Calculated properties

[GGA-PBEsol] Ti2RhAl5 (Cmmm): lowest zone-center optical phonon frequency (negative if imaginary) = 109.7 cm^-1, λ_e-ph = 0.334, electron mean free path at 300 K = 6.580 nm
[GGA-PBEsol] Zr4PdAu (I422), on the lattice of Zr4PdCu: lowest zone-center optical phonon frequency (negative if imaginary) = 99.50 cm^-1
[PET-OMAD-S (machine-learned potential)] Ti2Cr (Cmcm), at 2 GPa: lowest zone-center optical phonon frequency (negative if imaginary) = 127.2 cm^-1
[HSE] Ta2W (P4/nmm): lowest zone-center optical phonon frequency (negative if imaginary) = 76.81 cm^-1
[GGA-PBEsol] ordered BeS0.5Te0.5 (I-42d), +3.6% biaxial strain in the (001) plane, other dimensions held: lowest zone-center optical phonon frequency (negative if imaginary) = 118.4 cm^-1, relative permittivity ε_r (electronic contribution, averaged over directions) = 6.657, n_avg (long-wavelength limit, mean over directions) = 2.580, n_e − n_o = -0.023
[GGA-PBEsol] CuGa2AsS2 (I-4m2), +2% uniaxial strain along [100]: lowest zone-center optical phonon frequency (negative if imaginary) = 68.79 cm^-1
[GGA-PBEsol] Ca3PF3 (P2_1/m): lowest zone-center optical phonon frequency (negative if imaginary) = -101.2 cm^-1
[GGA-PBEsol] In4AlGaAs4Sb2 (P1): lowest zone-center optical phonon frequency (negative if imaginary) = 39.46 cm^-1
[HSE] LuCuOTe (P4/nmm): lowest zone-center optical phonon frequency (negative if imaginary) = 45.17 cm^-1
[r²SCAN] Fe3PdB2 (Fmm2): lowest zone-center optical phonon frequency (negative if imaginary) = -102.5 cm^-1
[GGA-PBEsol] HfNi2Si2 (I4/mmm), at 10 GPa: lowest zone-center optical phonon frequency (negative if imaginary) = 156.4 cm^-1
[r²SCAN] Be2Zn3S5 (R3m): lowest zone-center optical phonon frequency (negative if imaginary) = 56.53 cm^-1, lattice thermal conductivity perpendicular to the c axis at 300 K = 22.49 W/(m K), directionally averaged lattice thermal conductivity at 300 K without isotope scattering = 20.80 W/(m K)
[GGA-PBEsol] NaInS2 (I-42d): lowest zone-center optical phonon frequency (negative if imaginary) = 79.30 cm^-1, relative permittivity ε_r (electronic contribution, averaged over directions) = 4.639, n_avg (long-wavelength limit, mean over directions) = 2.154
[SOGGA] RhPdCuAl (F-43m), at 6 GPa: lowest zone-center optical phonon frequency (negative if imaginary) = 194.2 cm^-1
[GGA-PBEsol] Ag4ZrTe3S (Cm), on the lattice of Ag4TiTe3S: lowest zone-center optical phonon frequency (negative if imaginary) = 30.00 cm^-1
[LDA] ZrTe2 (R-3m), at 1.5 GPa: lowest zone-center optical phonon frequency (negative if imaginary) = 102.6 cm^-1